| compound | symmetry | system | theory | result |
|---|---|---|---|---|
| ScTiVMoC4 | P3m1 | - | r2SCAN | maximum local moment m_max 0.29 μ_B; volume magnetization μ_0M 0.00 T; magnitude of the spin polarization at the Fermi level 0.0 %; energy advantage of parallel spin alignment over the best alternative arrangement -2 meV per magnetic atom |
| calcium tin nitride (CaSnN2) | I4_1/amd | ISPIN = 1 | r2SCAN | E_f -0.51 eV/atom |
| nickel cobalt fluoride (NiCoF6) | P2_1/c | - | r2SCAN+U | crystal density 4.27 g/cm^3; energy above the convex hull of competing phases 35 meV per atom |
| cesium cerium bromide (Cs2CeBr6) | Fm-3m | - | r2SCAN | magnetization M 0.00 Bohr magnetons per atom |
| intermetallic La3Mg (221) surface | Pm-3m | - | r2SCAN | E_surf 0.84 J m-2 |
| BaTh2Se5 | Pmc21 | - | r2SCAN+rVV10 | cell volume per atom 28.7 Å³/atom |
| Li2TiTeO6 | R3 | - | r2SCAN | crystal density 4.81 g/cm^3; energy above the convex hull of competing phases 8 meV per atom; cohesive energy 4.90 eV/atom |
| intermetallic YFe2Co3 | P6/mmm | - | r2SCAN | maximum local moment m_max 2.82 μ_B; volume magnetization μ_0M 1.32 T; magnitude of the spin polarization at the Fermi level 48 %; energy advantage of parallel spin alignment over the best alternative arrangement 132 meV per magnetic atom |
| SrCaNb2O6 | Pmm2 | - | r2SCAN | cell volume per atom 14.2 Å³/atom |
| lithium vanadium oxide (Li5V3O8) | R-3m | double counting: following, kelvin: 600 | PBEsol+DMFT at 600 K | smaller of the magnetic-ion shares of the valence and conduction band edge states in DMFT, taken as 0 when no gap exists or a wide band sets it 0.0 % |
| titanium nickel silicide (TiNiSi) | P-62m | - | r2SCAN | bulk modulus B_0 186 GPa |
| Rb2TiSb2S6 | P-1 | - | r2SCAN+rVV10 | crystal density 3.65 g/cm^3; energy above the convex hull of competing phases 31 meV per atom; cohesive energy 3.80 eV/atom |